DFT results

Pb₃ZrLa₄O₄ [I4mm] / HSE12s+SOC / calculated energy band gap: 0.0 eV